Formula	Symmetry	Case	Functional	Minimum Fe–Se interatomic distance in charge state 0 [Å]	off-center displacement of Fe (charge state 0) [Å]	Minimum Fe–Se interatomic distance in charge state -1 [Å]	off-center displacement of Fe (charge state -1) [Å]	Minimum Fe–Se interatomic distance in charge state -2 [Å]	off-center displacement of Fe (charge state -2) [Å]
2H-MoSe2	P63/mmc	Fe on Mo's site	DD-RSH-CAM	2.55	0.03	2.54	0.05	2.51	0.01